DFT results

The (11-20) surface of hexagonal-diamond germanium (P63/mmc, hexagonal) (10.0 Å film, hydrogen-capped) was studied in PET-OMAD-S (machine-learned potential), where its excess energy per unit surface area vs. the bulk and free H2 molecules equals 0.328 J m-2.

The (100) surface of GeSi (Iba2, orthorhombic) (10.2 Å film, hydrogen-capped) was studied in PBE (remark: doubtful: it includes the strain energy of another functional's geometry), where its excess energy per unit surface area vs. the bulk and free H2 molecules equals 0.210 J m-2.

Within PBEsol, the (10-10) surface of 4H-silicon carbide (P63mc, hexagonal) (8.0 Å film, hydrogen-capped) is found to have an excess energy per unit surface area vs. the bulk and free H2 molecules of -0.005 J m-2.

The (001) surface of silicon (Si) (6.8 Å film, hydrogen-capped) was studied in r²SCAN+rVV10 (remark: doubtful: it includes the strain energy of another functional's geometry), where its excess energy per unit surface area vs. the bulk and free H2 molecules equals 0.608 J m-2.